{"compound": "AlPtHfLi", "space_group": "F-43m, cubic", "method": "DFT-LDA", "remark": "doubtful", "hole mass (harmonic mean over directions) [m_e]": 0.847}
{"compound": "Cu4K4SeS3", "space_group": "Imm2, orthorhombic", "method": "DFT (r2SCAN)", "formation energy [eV/atom]": -0.8}
{"compound": "Pb2CaSrO6", "space_group": "Pmc2_1, orthorhombic", "method": "DFT (PBEsol)", "remark": "doubtful", "static dielectric constant": 44}
{"compound": "V3N", "space_group": "P6_322, hexagonal", "method": "DFT (r2SCAN)", "density of states within about 0.2 eV of the Fermi level [states/eV per atom]": 1.109}
{"compound": "PtNbHfS6", "space_group": "P3m1, trigonal", "method": "DFT (PBEsol)", "density of states within about 0.2 eV of the Fermi level [states/eV per atom]": 0.275}
{"compound": "Ca3Al2GaSi2TaO14", "space_group": "C2, monoclinic", "method": "DFT (r2SCAN)", "highest zone-centre vibration of the computed cell [cm⁻¹]": 999.8, "energy of mixing from Ca3Ga3Si2TaO14 and Ca3Al3Si2TaO14 in the P321 structure [meV/atom]": 0.365}
{"compound": "Al4Pd3Fe", "space_group": "P4/mmm, tetragonal", "method": "DFT (r2SCAN)", "lowest optical phonon at the zone centre (negative if imaginary) [cm⁻¹]": 83.43}
{"compound": "BiNiIn2AgSb", "space_group": "C2, monoclinic", "system": "pressure: 8 GPa", "method": "DFT (r2SCAN)", "volume [Å³/atom]": 20}